Within r2SCAN, CdTiTeO6 (space group P312) is found to have a CBM effective mass of 0.52 m_e.
Ca4P2HI (space group R-3m) was studied in r2SCAN+SOC, where its cell volume per atom equals 26 Å^3/atom.
Within r2SCAN+SOC, Pt2NaS3 (space group R-3m) is found to have an E_form of -0.7 eV/atom.
Within r2SCAN, Ga4Al2Ca (space group I4/mmm) is found to have an average DOS within approximately ±0.2 eV of the Fermi level of 0.375 states/eV per atom.